Computed values

compound; symmetry; case; functional; remark; formation energy [eV]
V3Cr3Mn2; Pmmm; neutral V vacancy (site 2 of 3), 32-atom cell, from the pure elements; rev-vdW-DF2; doubtful: it includes the strain energy of another functional's geometry; 3.91
Ga8Te3Se3S2; #8; neutral gallium vacancy (site 5 of 8), 32-atom cell, from the pure elements; DFT-LDA; doubtful: it includes the strain energy of another functional's geometry; 2.04
Ca2Au3Sn2; C2/m; neutral Ca-on-Au antisite (3-fold site), 42-atom cell, from the pure elements; r²SCAN; -; 0.87
Zn4SnGeO8; C2/m; neutral Sn-on-Zn antisite (6-fold site), 28-atom cell, from the pure elements; optB88-vdW; doubtful: it includes the strain energy of another functional's geometry; 2.70
Pb4SnSe4Te; Cm; neutral Pb vacancy (site 4 of 4), 30-atom cell, from the pure elements; GGA-PBEsol; -; 1.71
Ti2Rh2Ni2GaAl; #115; neutral gallium vacancy, 32-atom cell, from the pure elements; HSE; doubtful: it includes the strain energy of another functional's geometry; 2.66
Sr2ZnGa4Al3; #115; neutral strontium vacancy, 30-atom cell, from the pure elements; WC; doubtful: it includes the strain energy of another functional's geometry; 3.38
Ca6Zn5Sn; #71; neutral zinc vacancy (site 2 of 3), 24-atom cell, from the pure elements; HSE; doubtful: it includes the strain energy of another functional's geometry; 0.63
Nb4GaC2P; P-6m2; neutral C vacancy, 32-atom cell, from the pure elements; HSE; doubtful: it includes the strain energy of another functional's geometry; 2.28
WMo3S6Te2; Pm; neutral Mo vacancy (site 3 of 3), 24-atom cell, from the pure elements; rVV10; -; 4.50
Ba3CaTe4; #13; neutral barium vacancy (site 2 of 3), 32-atom cell, from the pure elements; SevenNet-l3i5 (machine-learned potential); -; 4.23
TiNb2Ge6; #21; neutral germanium vacancy (next to 5 Ge, 4 Nb and 1 Ti), 36-atom cell, from the pure elements; BLYP; doubtful: it includes the strain energy of another functional's geometry; 0.57
VSiC2; #156; neutral carbon vacancy (site 1 of 6), 48-atom cell, from the pure elements; GGA-PBEsol; -; 0.95
PdTe; #166; neutral tellurium vacancy, 28-atom cell, Te-rich; HSE; doubtful: it includes the strain energy of another functional's geometry; 1.18
CoPtNiSi6; #156; neutral nickel vacancy, 36-atom cell, from the pure elements; MACE-MPA-0 (machine-learned potential); -; 2.40
GaS; Pnnm; neutral S vacancy, 64-atom cell, S-rich; HSE; doubtful: it includes the strain energy of another functional's geometry; 2.86
Sc6ReO12; R-3; neutral O vacancy (4-fold site), 38-atom cell, from the pure elements; HSE; -; 3.50
CoAl5; #140; neutral cobalt interstitial, 24-atom cell, Al-rich; r2SCAN+rVV10; -; 0.93
MgZn6O7; #160; neutral zinc vacancy (site 1 of 6), 42-atom cell, from the pure elements; MACE-MPA-0+D3(BJ) (machine-learned potential); -; 4.95
MgTiPt6; #123; neutral magnesium vacancy, 32-atom cell, from the pure elements; HSE; doubtful: it includes the strain energy of another functional's geometry; 3.86
Mo2VReTe8; #44; neutral molybdenum interstitial, 24-atom cell, from the pure elements; DFT-LDA; doubtful: it includes the strain energy of another functional's geometry; 1.47
PdFeCl4; #82; neutral iron-on-palladium antisite defect, 24-atom cell, from the pure elements; MACE-MPA-0 (machine-learned potential); -; -0.16
LaTa6Sn6; P6/mmm; neutral Ta vacancy, 26-atom cell, from the pure elements; r²SCAN; -; 2.19
MgSc3Au2; P4/mmm; neutral Mg-on-Sc antisite (14-fold site), 54-atom cell, from the pure elements; GGA-PBEsol; -; 0.24